DFT results

We ran MS0 on a neutral Fe vacancy (4-fold site) in ZrFe6P4 (P-6m2) (33-atom cell, from the pure elements) (remark: doubtful: it includes the strain energy of another functional's geometry) and found that its formation enthalpy is 1.22 eV.
We ran r²SCAN on a neutral S-on-Pb antisite (site 2 of 3) in Mg2Pb5S7 (C2/m) (42-atom cell, from the pure elements) and found that its formation enthalpy is 3.02 eV.
When a neutral missing Ge atom in Cu3 Ge2 Sr1 (P6<sub>3</sub>/mmc) (36-atom supercell, elemental reference states) is calculated with SevenNet-l3i5 (machine-learned potential), the formation enthalpy is 1.00 eV.
We ran GGA-PBEsol on a neutral missing W atom in Ru1 Ta1 Ti1 W1 (P4mm) (32-atom supercell, elemental reference states) and found that its formation enthalpy is 2.72 eV.
When a neutral Ge-on-Ru antisite in Ge2 Ru2 Yb1 (I4/mmm) (25-atom supercell, elemental reference states) is calculated with PET-OMat-S (machine-learned potential), the formation enthalpy is 1.92 eV.
When a neutral native Pd interstitial in Ga1 La5 Pd2 (Fmmm) (32-atom supercell, elemental reference states) is calculated with BEEF-vdW (remark: doubtful: it includes the strain energy of another functional's geometry), the formation enthalpy is -0.56 eV.
When the neutral H interstitial in Al1 Ba1 O8 P2 (P-3m1) (36-atom supercell, elemental reference states) is calculated with WC (remark: doubtful: it includes the strain energy of another functional's geometry), the formation enthalpy is -1.39 eV.
We ran HSE on a neutral missing Pt atom in In1 Pt2 Sc2 (P4/mbm) (30-atom supercell, elemental reference states) (remark: doubtful: it includes the strain energy of another functional's geometry) and found that its formation enthalpy is 2.22 eV.
When a neutral Au-on-Mg antisite in Au3 Mg2 Y3 Zn1 (Cm) (27-atom supercell, elemental reference states) is calculated with GGA-PBEsol (remark: doubtful: it relaxed to a cell whose proportions differ from the given one's by over 8%), the formation enthalpy is -0.45 eV.
We ran OFR2 on the neutral H interstitial in Mo2 Pt1 Ti3 (P4/mmm) (24-atom supercell, elemental reference states) (remark: doubtful: it includes the strain energy of another functional's geometry) and found that its formation enthalpy is -0.38 eV.
When a neutral Y interstitial in YScN2 (C2/m) (32-atom cell, from the pure elements) is calculated with r²SCAN (remark: doubtful), the formation enthalpy is 7.91 eV.
When a neutral Ru vacancy (next to 4 Al and 4 Ta) in TiTa2Ru6Al3 (P-3m1) (36-atom cell, from the pure elements) is calculated with r²SCAN, the formation enthalpy is 3.05 eV.
When a neutral missing Zn atom in Co2 Zn1 Zr3 (P4/mmm) (24-atom supercell, elemental reference states) is calculated with HSE (remark: doubtful: it includes the strain energy of another functional's geometry), the formation enthalpy is -7.20 eV.
When a neutral S vacancy in Sc2SbS (R3m) (28-atom cell, from the pure elements) is calculated with MS1 (remark: doubtful: it includes the strain energy of another functional's geometry), the formation enthalpy is 4.50 eV.
When a neutral Cl vacancy (site 1 of 2) in RuCl2Br (Cc) (32-atom cell, from the pure elements) is calculated with r2SCAN+D3(BJ), the formation enthalpy is 2.76 eV.
When a neutral Zn-on-Hg antisite (site 1 of 3) in Cd1 Hg4 Te8 Zn3 (Cmm2) (32-atom supercell, elemental reference states) is calculated with TM (remark: doubtful: it includes the strain energy of another functional's geometry), the formation enthalpy is -0.43 eV.
We ran HSE on a neutral Mg-on-Ge antisite in Ge1 Mg1 O8 P2 (C2/m) (48-atom supercell, elemental reference states) (remark: doubtful: it includes the strain energy of another functional's geometry) and found that its formation enthalpy is 1.52 eV.
We ran r²SCAN on the neutral H interstitial in In1 Mg1 Zr2 (I4/mmm) (32-atom supercell, elemental reference states) and found that its formation enthalpy is -0.66 eV.
When a neutral Au-on-Y antisite in Au3 Ga4 Pd1 Y2 (P-4m2) (30-atom supercell, elemental reference states) is calculated with r²SCAN, the formation enthalpy is 3.48 eV.
When a neutral Y vacancy in YZnGa2 (P4/mmm) (32-atom cell, from the pure elements) is calculated with r²SCAN, the formation enthalpy is 3.31 eV.
We ran r²SCAN on a neutral Ru-on-Sn antisite in Ru2 Sn1 Zr1 (P4/mmm) (32-atom supercell, elemental reference states) and found that its formation enthalpy is 2.23 eV.
When a neutral Zn-on-Sc antisite in Mg1 Sc2 Zn1 (P4/mmm) (32-atom supercell, elemental reference states) is calculated with r²SCAN, the formation enthalpy is 0.62 eV.
We ran r²SCAN on a neutral missing F atom in lithium hexafluorohafnate (P-31m) (27-atom supercell, elemental reference states) and found that its formation enthalpy is 7.09 eV.
We ran r2SCAN+rVV10 on the neutral O interstitial in Mg14 Sb1 Si1 (P-6m2) (32-atom supercell, elemental reference states) (remark: doubtful: it includes the strain energy of another functional's geometry) and found that its formation enthalpy is -4.90 eV.